DFT results

compound	case	method	remark	result
monoclinic HfO2	aluminum-copper pair (Al_Hf–Cu_i), charge 0, atom: Cu with 5 O at 1.99 to 2.21 Å, 1 Al at 2.42 Å and 2 Hf at 2.80 to 2.82 Å, part of the defect	r2SCAN ΔSCF	such values missed their lab check, which had only other elements	Cu 2p core-level binding energy shift relative to substitutional Cu on the Hf site in charge state -3 2.13 eV; initial-state term of ΔEB(Cu 2p) (reference: Cu on the Hf site, defect charge -3) 2.31 eV; final-state contribution to the Cu 2p core-level shift relative to Cu on the Hf site in charge state -3 -0.18 eV
alpha-GaN	copper substituting for gallium (Cu_Ga), charge -2, atom: Cu with 4 N at 2.03 to 2.08 Å, part of the defect	PBEsol ΔSCF on r2SCAN geometries	such values missed their lab check, which had only other elements	Cu 2p core-level shift with respect to the copper interstitial in the +1 charge state -4.02 eV